Simulation summary

optB88-vdW//rev-vdW-DF2 run on the reaction AlH3(N(CH3)3)* → AlH2(N(CH3)3)* + H* on Al/Rh-terminated RhAl(110) precovered with 11.9 F per nm², 1.01 nm² cell (remark: the same calculation in rev-vdW-DF2 missed its lab check on clean surfaces' barriers; the layer has a lower arrangement that the search missed; the saddle has no imaginary mode on a rigid slab; the surface itself rearranges; counts from the reactant's rearranged layer; may include a further rebuilding of the surface; the saddle is mainly another motion than the bond's breaking; the clean surface's value is doubtful) finished: energy of the transition state less that on the clean surface, both relative to the gas = -0.98 eV
rev-vdW-DF2 run on unpassivated (110) face of rutile-structured GeO2, ordered monolayer of the thiol C8H18S (R-SH → RS* + H*, R = octyl, H* on a surface anion), 2.8 molecules per nm², 1 per cell (remark: this kind of calculation missed its lab check; sensitive to the slab's thickness; such changes were mostly too negative) finished: change in work function on coating (the step in the vacuum level, with no band bending) = -1.78 eV
r²SCAN run on amorphous In-Zn oxide (In:Zn = 1:2), Zn atom (bonded to 4 O; 3.68 Å from the defect) at an O vacancy (charge 0; the missing O was bonded to 2 In and 2 Zn; nearest metals In at 1.8 Å, Zn at 1.8 Å, Zn at 2.5 Å, In at 2.7 Å and Zn at 3.1 Å) (remark: not checked against measurements; a learned potential made the glass; with the core hole its sign may differ) finished: initial-state Zn 1s binding-energy shift (relative to its element's mean in the defect-free film) = 0.01 eV, initial-state Zn 1s binding-energy shift (relative to the same atom without the defect) = 0.02 eV
r²SCAN+rVV10 run on Ge(110) whose top-layer Ge atoms each carry one F, etch step (*Ge)GeF3 + F(g) → *Ge• + GeF4(g) (F• breaking the last Ge-Ge back bond; once the site has reacted with 2 F2), 1.36 nm² cell (remark: not checked against measurements; other bonds change too) finished: reaction energy (from the separated reactants to the separated products) = -3.17 eV, reaction energy (from the separated reactants to the adsorbed products, before desorption) = -3.78 eV, desorption energy of the gaseous product = 0.61 eV
r²SCAN+rVV10//rev-vdW-DF2 run on the reaction SiHCl3* → SiHCl2* + Cl* on Si-terminated Mo3Si(110) precovered with 8.9 Cl per nm², 1.35 nm² cell (remark: not checked against measurements; the layer rearranges into a higher form than its reference, and a lower one may exist) finished: reaction energy (each species adsorbed separately) = 2.17 eV
ωB97M-V/SMD//B3LYP-D4 run on NH3-assisted hydrolysis of the Si–Si bond in the silicon cluster model Si(SiH3)3-SiH3 in aqueous solution, 3 further explicit waters, etchant at 1 mol/L, associative path (remark: this method missed its lab check) finished: electronic energy of the reactant complex relative to the separated reactants = -26.4 kJ/mol, electronic energy of the first transition state relative to the separated reactants (Si-O forms and H transfer) = 20.9 kJ/mol, electronic energy of the first intermediate relative to the separated reactants (adduct) = 13.4 kJ/mol, electronic energy of the second transition state relative to the separated reactants (Si-Si breaks) = 50.4 kJ/mol, electronic energy of the second intermediate relative to the separated reactants (with the bond broken and a new group on the center) = 41.1 kJ/mol, electronic energy of the third transition state relative to the separated reactants (H transfer) = 47.3 kJ/mol
rev-vdW-DF2 run on one O adatom on adsorbate-free wurtzite ZnO(10-10) (remark: the same calculation in r2SCAN+rVV10 missed its lab check on barriers; the search for paths was incomplete; assumes that the spin changes freely along the path) finished: hopping diffusion barrier in the easiest direction = 0.756 eV
GGA-PBEsol run on diffusion of the pair of substitutional Cl and a vacancy on Cu sites along the Σ5 (310)[001] symmetric tilt grain boundary in θ-CuAl2 (remark: not checked against measurements; the defect's lowest form includes an antisite, and might come apart) finished: segregation energy from the same defect in bulk CuAl2 (negative if bound) = -1.02 eV
HSE run on hexagonal boron nitride, B-on-N antisite adjacent to a Be dopant on a B site, at the measured lattice, charge 0, spin 1/2, about Cs symmetry, nucleus: Be with 3 N at 1.59 to 1.92 Å, part of the defect, 2.15 Å from the atom with the most spin (remark: the sign means little, as η is near 1) finished: quadrupole coupling eQVzz/h of ⁹Be = -1.90 MHz, field-gradient asymmetry η = 0.91
r²SCAN with half a core hole run on amorphous Ga-Zn oxide (Ga:Zn = 5:1), O atom (neighbours Ga at 1.75 Å (which has 4 O), Ga at 1.78 Å (4 O)), defect-free, quenched sample 5, 1 eV broadening, energy scale calibrated to ZnO's measured peak (remark: such values missed their lab check; a learned potential made the glass) finished: onset of the O K-edge absorption (where the cross-section reaches 0.25 Mb) = 531.73 eV, centroid of the O K-edge absorption (over 528 to 548 eV) = 538.94 eV, peak energy of the O K-edge absorption (1st of 5 peaks) = 534.6 eV, peak energy of the O K-edge absorption (2nd of 5 peaks) = 536.7 eV, peak energy of the O K-edge absorption (3rd of 5 peaks) = 540.3 eV, peak energy of the O K-edge absorption (4th of 5 peaks) = 544.3 eV
rev-vdW-DF2 run on I abstraction from adsorbed SiI2OC(CH3)(CHC(CH3)(O)) to give adsorbed SiIOC(CH3)(CHC(CH3)(O)) and adsorbed I on the Ni/Si-terminated NiSi(010) surface (axes b < a < c) (remark: the barrier may be too low, as DFT didn't follow the whole path) finished: Si-I distance in the transition state (breaking bond) = 3.23 Å, magnitude of the transition state's imaginary frequency (rigid slab) = 25 cm-1, net Bader charge on the adsorbate in the transition state = -1.31 e, zero-point correction to the forward barrier = 0.00 eV
PBEsol ΔSCF on r²SCAN geometries run on HfSiO4 (I41/amd), B on Si's site next to P on Si's site, charge 0, atom: O with 1 P at 1.54 Å and 2 Hf at 2.22 to 2.32 Å, 1.5 Å from the defect (remark: such values missed their lab check) finished: core-level O 1s binding-energy shift (relative to the perfect crystal) = 1.12 eV
HSE06 on r²SCAN geometries run on non-crystalline In–Ga–Zn oxide with [In]:[Ga]:[Zn] = 2:1:2, O atom (bonded to 1 In, 2 Ga and 1 Zn; 2.82 Å from the defect) at an O vacancy (charge 0; the missing O was bonded to 2 In and 1 Zn; nearest metals In at 1.9 Å, Zn at 2.3 Å, Zn at 2.6 Å, In at 2.7 Å and Zn at 3.2 Å) (remark: such values missed their lab check; a learned potential made the glass; it may ionize in a larger cell) finished: quadrupole coupling C_Q of ¹⁷O = 2.31 MHz
HSE06 on r²SCAN+rVV10 geometries run on cubic (zinc blende) ZnO with 4.17 cation% substitutional Li and compensating O vacancies (2.08% of O sites), stress-free, one quasi-random Zn46Li2O47 cell (remark: not checked against measurements) finished: energy relative to the wurtzite phase = 23.2 meV per formula unit
HISS run on SiO2 on Si0.75Ge0.25(110) strained to Si, Si dangling bond (backed by three Si, a centre of the Pb family) near the interface, 0.7 Å into the Si0.75Ge0.25 from interface 2, total charge -1, reaction: Si-H → H in one of that atom's back bonds (remark: one path at one site in one model; the end is hardly a minimum; a carrier stays in the bands, so the reacting atoms have another charge; the same calculation in HSE06 missed its lab check) finished: reverse barrier = 0.01 eV, reaction energy (final less initial state) = 2.14 eV
HISS run on interstitial H in amorphous In-Si-Zn oxide (In:Si:Zn = 3:1:2) (remark: a learned potential made the glass; leaves out levels buried in the valence band) finished: standard deviation over sites of the filled Kohn-Sham level of H (charge -1) = 0.36 eV
r²SCAN molecular dynamics run on clean TiN(100), one impact of a neutral 5 eV F atom, incident along the normal, aimed at a point 0.1 Å from the highest Ti atom, on a line that passes 0.10 Å from Ti 0.2 Å below the top and 0.10 Å from N 2.2 Å below the top, slab at 0 K, depths below the host's highest atom, negative above it (remark: the total energy wasn't well conserved; one trajectory, not a mean) finished: kinetic energy of the slab (at 1 fs) = 0.00 eV, kinetic energy of the slab (at 7.9 fs) = 0.10 eV, kinetic energy of the slab (at 14.3 fs) = 0.32 eV, kinetic energy of the slab (at 20.6 fs) = 0.88 eV, kinetic energy of the slab (at 25.7 fs) = 4.87 eV, kinetic energy of the slab (at 35.4 fs) = 2.38 eV
DD-PBE0 on HSE06 geometries run on monoclinic hafnium oxide (P2_1/c), Ba dopant on a Hf site adjacent to a W dopant on a Hf site, charge -2, spin 1, about C1 symmetry, nucleus: Hf with 7 O at 2.06 to 2.27 Å, 3.41 Å from the atom with the most spin finished: net spin on the atom (in its Voronoi cell) = 0.004 electrons
PW6B95-D3(BJ)//ωB97X-D3(BJ) run on gas-phase abstraction Ni(Me-amd)2 + CH3 → Ni(CH3NC(CH3)NCH2)(Me-amd) + CH4, Me-amd: N,N'-dimethylacetamidinate (remark: the same calculation in ωB97M-V missed its lab check on transition metals' reaction enthalpies; spin-contaminated) finished: reaction enthalpy at 298 K = -102.2 kJ/mol
r²SCAN run on aluminum nitride, Ca dopant on an Al site adjacent to a Si dopant on an Al site, charge +1, C1 symmetry, local vibrational mode: the only one, mainly a stretch of N-Si (remark: may lie within the host's longitudinal optical band) finished: share of the mode's kinetic energy (on an N 1.71 Å from the defect's Si) = 0.62, share of the mode's kinetic energy (on the defect's Si) = 0.18
optB88-vdW on rev-vdW-DF2 geometries run on clean iridium (111) surface, ordered monolayer of the alkyne C6H10 (R-C≡CH → RCC* + ½ H2, R = butyl) (remark: not checked against measurements; a thicker slab probably binds a little more strongly; a small difference, which magnifies errors) finished: reaction energy per added molecule (on going from 3.93 to 4.49 per nm², negative if favourable) = -1.0 eV, reaction energy per added molecule (on going from 4.49 to 5.24 per nm², negative if favourable) = -1.1 eV
r²SCAN run on amorphous In-Ga-Zn oxide (In:Ga:Zn = 1:2:1), Ga atom (bonded to 4 O; to 5 O without the defect; 2.13 Å from the defect) at an O vacancy (charge +2; the missing O was bonded to 2 In, 1 Ga and 1 Zn; nearest metals Ga at 2.1 Å, In at 2.3 Å, Zn at 2.6 Å, In at 3.1 Å and Zn at 3.3 Å) (remark: such values missed their lab check; a learned potential made the glass) finished: quadrupole coupling C_Q of ⁷¹Ga = -18.4 MHz, field-gradient asymmetry η = 0.84
r²SCAN run on molybdenum (Im-3m), brittle cleavage along a (100) sheet of Te solutes occupying Mo lattice sites, 2.52 Te per nm² or 1 per 4 primitive cells of the plane, neutral cell, cut between atomic planes 1.58 Å apart (remark: r2SCAN probably overstates the clean faces' magnetism) finished: rigid separation energy (at a rigid opening of 2.2 Å) = 5.176 J/m², rigid separation energy (rigidly separated, far apart) = 6.131 J/m²
r²SCAN+rVV10 run on Al2O3 (amorphous, initially bare) after O → S substitution at 14.4 nm⁻², 1.11 nm² cell (remark: a rebuilt layer, which a real surface needn't reach; one patch of a glass that a learned potential made; the slab may be too thin) finished: highest occupied level of the slab's upper half (relative to vacuum) = -6.77 eV, lowest unoccupied level of the slab's upper half (relative to vacuum) = -3.85 eV